DFT results

compound, symmetry, case, method, remark, result
monoclinic Ti6Si2BC, C2/m, "(001) biaxial strain, ε∥ = +2%, ε⊥ = 0", GGA-PBEsol, -, "mean density of states in a window of roughly ±0.2 eV centred on EF 0.688 states/eV per atom; E_strain 11.80 meV per atom; average in-plane normal stress (+ tensile, − compressive) 6.698 GPa"
MgRuIrSn, F-43m, -, optB88-vdW, -, mean density of states in a window of roughly ±0.2 eV centred on EF 0.377 states/eV per atom; mean Fermi speed 6.861 10⁵ m/s
hexagonal W3Co2Al3, P-62m, (11-20) in-plane biaxial strain of -2.4%, r²SCAN, -, "mean density of states in a window of roughly ±0.2 eV centred on EF 0.599 states/eV per atom; E_strain 13.36 meV per atom; average in-plane normal stress (+ tensile, − compressive) -5.969 GPa"
tetragonal Li3SbSe4, I4/mmm, -, GGA-PBEsol, -, mean density of states in a window of roughly ±0.2 eV centred on EF 0.680 states/eV per atom
trigonal Ca2Ni3, P-3m1, -, HSE, -, mean density of states in a window of roughly ±0.2 eV centred on EF 0.512 states/eV per atom; shear modulus (VRH average) 20.50 GPa; E_Hill 52.75 GPa; C11 123.1 GPa; C12 45.69 GPa; C13 8.78 GPa
rhombohedral BaMgF2, R-3m, -, MS-B86bl, -, mean density of states in a window of roughly ±0.2 eV centred on EF 0.107 states/eV per atom
hexagonal TiPdNiAl, P-6m2, (10-10) in-plane biaxial strain of -1%, vdW-DF2, doubtful: the differences between the cells may be largely numerical noise or rounding, mean density of states in a window of roughly ±0.2 eV centred on EF 0.784 states/eV per atom
orthorhombic PbSiGe2, Pmm2, (001) in-plane biaxial strain of -0.75%, r²SCAN, -, "mean density of states in a window of roughly ±0.2 eV centred on EF 0.071 states/eV per atom; E_strain 0.992 meV per atom; average in-plane normal stress (+ tensile, − compressive) -0.794 GPa"
tetragonal V2Cr3, I4/mmm, (001) in-plane biaxial strain of -3%, LAK, -, mean density of states in a window of roughly ±0.2 eV centred on EF 0.631 states/eV per atom
orthorhombic NiTiPt, Imma, pressurized to 4.5 GPa, HSE, -, mean density of states in a window of roughly ±0.2 eV centred on EF 0.296 states/eV per atom
rhombohedral MoAlO2, R-3m, pressurized to 12 GPa, r²SCAN, -, mean density of states in a window of roughly ±0.2 eV centred on EF 0.236 states/eV per atom; mean Fermi speed 6.991 10⁵ m/s
tetragonal K2NbBr2I4, I4/mmm, -, vdW-DF3-opt2, -, mean density of states in a window of roughly ±0.2 eV centred on EF 0.878 states/eV per atom